First-principles data

an unsupported (110) nanosheet comprising 6 cationic layers of t-Hf₀.₅Zr₀.₅O₂ (P42/nmc) (indexed on a 3.6 × 3.6 × 5.2 Å cell, Hf and Zr in alternate planes, with 2 H2O taken up on each face per 26 Å² cell) was studied in r2SCAN+rVV10 (remark: not checked against measurements; it may have no barrier to the lower form; only metastable), where its mean surface M–(μ_4-O) bond distance equals 2.23 angstrom, its mean Bader charge qB of μ_4-O at the surface equals -1.33 e, its ⟨M–OH⟩ bond length for surface OH shared by 2 metal centers equals 2.22 angstrom and its average Bader charge per surface OH group with 2 cation neighbors equals -0.68 e.